Simulation summary

compound	space group	case	theory	calculated band-gap energy [eV]	experimental value
alpha-cristobalite SiO₂	P4₁2₁2, no. 92	(001) slab, 6.9 Å film	HSE06@PBE	5.55	bulk SiO2 (phase not stated): band gap = 9.0 eV (indirect)